Simulation summary

a mean-field microkinetic model on r2SCAN+rVV10//rev-vdW-DF2 (worse than guessing on published processes) predicts that Mo thermal ALD on Mo(110) with a CpMoH(CO)3–CH3CH(CH3)OH pulse sequence (doses: 10 Pa for 2 s then 100 Pa for 10 s, with 5 s purges) (remark: this model missed its lab check; the model has no sink for the precursor's carbon, so any that stays limits growth; no growth of Mo, with solid C favoured; that may be false, as this functional puts deposition too far uphill) has a net per-cycle Mo growth at 100 °C of 0.00 atoms/nm², a net per-cycle Mo growth at 300 °C of 0.00 atoms/nm² and a net per-cycle Mo growth at 400 °C of 0.00 atoms/nm².